Computed values

reactant complex of the gas-phase reaction Si(CH3)3(N(CH3)2) + Si(OH)(NH2)3 → Si(CH3)3(OSi(NH2)3) + HN(CH3)2, singlet; second reactant: a molecular model of a silanol on nitride; surface modeled: silicon nitride; ωB97X-D3(BJ); H–N distance (bond formed in the reaction): 1.84 Å; Mayer bond order of the new H–N bond made by the reaction: 0.07
4H-carborundum, defect pair of an interstitial H atom and a P-for-Si substitution, 4H polytype, Si(h) site, q = +1, S = 1/2, ~C_3v; PBEsol on HSE06 geometries (remark: this charge is never the stable one); integrated spin density summed over all C sites: 0.38 electrons; integrated spin density summed over all H sites: 0.04 electrons; integrated spin density summed over all P sites: 0.35 electrons; integrated spin density summed over all Si sites: 0.24 electrons
gas-phase dissociative ionization e⁻ + Ge(OMe) → Ge + OCH3⁺ (rearranged) + 2 e⁻; r²SCAN-D4//ωB97X-D3(BJ) (remark: not checked against measurements; an atom's spin-orbit lowering may be too small); thermochemical threshold at 0 K: 11.04 eV
(10-10)-plane 180° domain wall of wz-GaN, m-plane IDB*, +4% basal-plane biaxial strain; r²SCAN+rVV10 (remark: not checked against measurements; small changes of the gap are unreliable); calculated energy gap (of a single domain, on the supercell's k-mesh): 1.83 eV; calculated energy gap (with the walls, on the supercell's k-mesh): 1.80 eV; valence band maximum relative to that of a single domain: 0.03 eV; CBO relative to a single domain: 0.00 eV
β-Si3N4(0001) covered with NH2 (6.0 nm⁻²) and NH (6.0 nm⁻²), loss peak (mostly the wag of NH2 bonded to two Si) in the infrared difference spectrum (after less before, reacting groups only, field normal to the surface, 20 cm-1 line width) of the step N-MoCl4* + NH3 → N-MoCl3(NH2)* + HCl (earlier: MoCl5 binds at N-H and loses Cl as HCl; one surface proton had also moved), cell area 1.5 nm²; r²SCAN+rVV10 (remark: not checked against measurements; the product may have lower forms); equivalent single-line IR intensity of the bleach (peak-height basis, per cell): 8.5 km/mol
pristine MgO (100) facet, Cl atom (bonded to Mo) of intact adsorbed MoO2Cl2, areal coverage of 0.71 per square nanometer; HSE06 ΔSCF on r²SCAN+rVV10 geometries (remark: its lab check passed, but had no case like this; a bond of the surface opens; less sure, as electrons probably drifted into a level that the hole pulls down); Cl 2p3/2 core ionization energy (relative to the vacuum level of the surface with no adsorbate, calibrated using one experimental peak): 203.27 eV
amorphous Al2O3 surface at a coverage of 7.2 F atoms per nm², surface Al atom (bonded to F and 3 O, and to N of the adsorbate; 1.5 Å below the adsorbate-free surface's top heavy atom) beside intact adsorbed SiMe3(NMe2), areal coverage of 0.90 per square nanometer; PBEsol ΔSCF on r²SCAN+rVV10 geometries (remark: its lab check passed, but had no case like this; one small patch, and a learned potential made the glass; the surface is metastable, as it has a lower form; its calibration, in a metal, may not carry over; a bond of the surface opens); Al 2p3/2 core ionization energy (relative to the vacuum level of the surface with no adsorbate, calibrated using one experimental peak): 81.39 eV
one Ti atom on free-standing pristine monolayer 1H-MoS2, at 4% biaxial tension; HSE06+rVV10 on r²SCAN+rVV10 geometries (remark: not checked against measurements; may not be converged; assumes that the spin changes freely); trans-sheet penetration energy barrier measured from the as-landed position: 0.76 eV
gaseous Ru(OAc)2, name: bis(acetato)ruthenium; ωB97M-V without VV10//ωB97X-D3(BJ); dipole moment μ: 0.15 D
iPrOH adsorbed on bare Cu2O(111), non-dissociative adsorption, θ = 0.81 nm⁻²; RPBE-D3//r²SCAN+rVV10; Ead (negative values indicate attraction to the surface): -1.35 eV
amorphous InGaZnO4 of low density (5.24 g/cm³), O atom (bonded to 1 In, 1 Ga and 1 Zn; to 1 In and 2 Ga without the defect; 3.88 Å from the defect) at interstitial H (charge +1; as a hydroxyl; nearest metals Ga at 2.4 Å, Ga at 2.5 Å, Zn at 2.9 Å, Zn at 3.1 Å and Ga at 3.2 Å); HSE06 on r²SCAN geometries (remark: such values missed their lab check; a learned potential made the glass); C_Q (e²qQ/h) of ¹⁷O: 3.36 MHz
HfZrO4 (Pc), F on O's site next to Si on Hf's site, polar orthorhombic phase, Hf and Zr in alternate (001) planes, charge +1, on the O site with 2 Hf at 2.04 to 2.13 Å and 1 Zr at 2.17 Å, atom: F with 1 Hf at 2.07 Å, 1 Zr at 2.19 Å and 1 O at 2.63 Å, part of the defect; HSE06 ΔSCF on r²SCAN geometries (remark: such values missed their lab check, which had only other elements); F 1s binding energy minus that of fluorine substituting for oxygen in charge state +1: -0.87 eV